Compound, Symmetry, Case, Theory, Remark, Result
ordered Hf0.125Zr0.875C, "C2/m, monoclinic", -, GGA-PBE, -, "near-Fermi-level density of states (DOS, window half-width ≈ 0.4 eV) 0.160 states/eV per atom"
ordered Zr0.5Ti0.5Si, "Pmn21, orthorhombic", -, LDA, -, "near-Fermi-level density of states (DOS, window half-width ≈ 0.4 eV) 0.378 states/eV per atom"
VTi3Si2Ge2, "Pmmm, orthorhombic", "point defect Al_Ge, 25% Al-doped, at a (001) biaxial strain of -1.6% (ordered structure's axes)", GGA-PBE, -, "near-Fermi-level density of states (DOS, window half-width ≈ 0.4 eV) 0.707 states/eV per atom"
TaC, "I4/mmm, tetragonal", "point defect O_i (q = 0), biaxial ε∥ = -1.6% on (001), 32 atoms/cell", rSCAN, -, "near-Fermi-level density of states (DOS, window half-width ≈ 0.4 eV) 0.278 states/eV per atom"
ZrGeSi (110), "F222, orthorhombic", 8.9 Å thick layer, r²SCAN, -, "near-Fermi-level density of states (DOS, window half-width ≈ 0.4 eV) 0.517 states/eV per atom"
In5Th3, "Cmcm, orthorhombic", -, GGA-PBEsol, -, "near-Fermi-level density of states (DOS, window half-width ≈ 0.4 eV) 0.552 states/eV per atom"
C15 Ir2Y, "Fd-3m, cubic", "point defect Zr_Y, x_Zr = 25%", r²SCAN, "doubtful: the average over energy may be far from the value at the Fermi level itself, and can even change the other way", "near-Fermi-level density of states (DOS, window half-width ≈ 0.4 eV) 0.698 states/eV per atom"
Hf2CSn MAX phase, -, "point defect Vac_Sn (q = 0), 32-atom host supercell", r²SCAN, -, "near-Fermi-level density of states (DOS, window half-width ≈ 0.4 eV) 0.398 states/eV per atom"
GeSi4C, "P3m1, trigonal", "point defect Si_Ge (q = 0), 24-atom host supercell", GGA-PBEsol, -, "near-Fermi-level density of states (DOS, window half-width ≈ 0.4 eV) 0.143 states/eV per atom"
NiCu3Al4, P4/mmm, "In substituting for Al (14-fold site), 25% In", GGA-PBE, -, "near-Fermi-level density of states (DOS, window half-width ≈ 0.4 eV) 0.236 states/eV per atom"
Cr23C6-type Ni23B6, -, -, r²SCAN, doubtful, "near-Fermi-level density of states (DOS, window half-width ≈ 0.4 eV) 0.962 states/eV per atom; spin polarization near the Fermi level -40.09 %"
TaHfC2, "R-3m, rhombohedral", -, AM05, -, "near-Fermi-level density of states (DOS, window half-width ≈ 0.4 eV) 0.267 states/eV per atom"
Ca2MgPbGe2, P-4m2, -, LDA, -, "near-Fermi-level density of states (DOS, window half-width ≈ 0.4 eV) 0.407 states/eV per atom"
In3AuNi2, "Cmmm, orthorhombic", -, revPBE, "doubtful: the average over energy may be far from the value at the Fermi level itself, and can even change the other way", "near-Fermi-level density of states (DOS, window half-width ≈ 0.4 eV) 0.482 states/eV per atom"
Pd3P, Pnma, -, GGA-PBE, -, "near-Fermi-level density of states (DOS, window half-width ≈ 0.4 eV) 0.384 states/eV per atom"
Ge7C, "P-3m1, trigonal", -, GGA-PBEsol, -, "near-Fermi-level density of states (DOS, window half-width ≈ 0.4 eV) 0.127 states/eV per atom"
Ta5Ge3, "Fmmm, orthorhombic", "point defect In_Ge (9-fold site), 1 out of 12", GGA-PBE, -, "near-Fermi-level density of states (DOS, window half-width ≈ 0.4 eV) 0.361 states/eV per atom"
OsSe2, "Pa-3, cubic", "point defect Bi_Se, 1 out of 16", PW91, doubtful, "near-Fermi-level density of states (DOS, window half-width ≈ 0.4 eV) 0.260 states/eV per atom"
Ti4FeCo5Ga2, Amm2, -, GGA-PBE, -, "near-Fermi-level density of states (DOS, window half-width ≈ 0.4 eV) 1.243 states/eV per atom; spin polarization near the Fermi level -10.58 %; largest on-site spin moment 1.772 μ_B; energy relative to the composition-weighted average of Ti2Fe3Ga and Ti2Co3Ga in their P63/mmc forms 8.687 meV per atom"
ordered Sn0.25Si0.25Ge0.5, "Pm, monoclinic", -, GGA-PBE, -, "near-Fermi-level density of states (DOS, window half-width ≈ 0.4 eV) 0.075 states/eV per atom"
Zr6CN3, "R3, rhombohedral", "point defect S_N (site 3 of 3), 1 out of 9", GGA-PBE, -, "near-Fermi-level density of states (DOS, window half-width ≈ 0.4 eV) 0.528 states/eV per atom"
TaWSe4, P-6m2, "neutral Ta vacancy, 24-atom cell", rev-vdW-DF2, -, "near-Fermi-level density of states (DOS, window half-width ≈ 0.4 eV) 0.282 states/eV per atom"
NiRu3Si8, Pm-3m, -, r²SCAN, -, "near-Fermi-level density of states (DOS, window half-width ≈ 0.4 eV) 0.413 states/eV per atom"
CSi3, "P3m1, trigonal", "point defect C_i (q = 0), 36-atom host supercell", AM05, -, "near-Fermi-level density of states (DOS, window half-width ≈ 0.4 eV) 0.198 states/eV per atom"
Hf4C3N, Pm-3m, "neutral O interstitial, 32-atom cell", r²SCAN, -, "near-Fermi-level density of states (DOS, window half-width ≈ 0.4 eV) 0.151 states/eV per atom"
W3TaN4, "C2, monoclinic", "point defect C_i (q = 0), 24-atom host supercell", GGA-PBE, -, "near-Fermi-level density of states (DOS, window half-width ≈ 0.4 eV) 0.379 states/eV per atom"
ordered Hf0.25Zr0.75N, "I4/mmm, tetragonal", -, GGA-PBE, -, "near-Fermi-level density of states (DOS, window half-width ≈ 0.4 eV) 0.330 states/eV per atom"
WC-type NbN, -, "point defect Vac_N (q = 0), 36-atom host supercell", GGA-PBEsol, -, "near-Fermi-level density of states (DOS, window half-width ≈ 0.4 eV) 0.237 states/eV per atom"
V2TaNbO8, Pm, -, AM05+U, -, "near-Fermi-level density of states (DOS, window half-width ≈ 0.4 eV) 0.246 states/eV per atom; spin polarization near the Fermi level 60.23 %; largest on-site spin moment 1.818 μ_B"
TaHfN2, "P-6m2, hexagonal", "point defect P_N, 1 out of 18", GGA-PBEsol, -, "near-Fermi-level density of states (DOS, window half-width ≈ 0.4 eV) 0.342 states/eV per atom"
VTiPb2O6, "P4/mmm, tetragonal", -, LDA, -, "near-Fermi-level density of states (DOS, window half-width ≈ 0.4 eV) 0.257 states/eV per atom; shear modulus (VRH average) 104.0 GPa; Hill-averaged Young's modulus 268.2 GPa; elastic stiffness c11 354.9 GPa; elastic stiffness c12 141.0 GPa; elastic stiffness c13 144.2 GPa"
Re2WO9, "P4/mmm, tetragonal", "point defect N_O (site 1 of 4), x_N = 11.1%", r²SCAN, doubtful, "near-Fermi-level density of states (DOS, window half-width ≈ 0.4 eV) 0.164 states/eV per atom"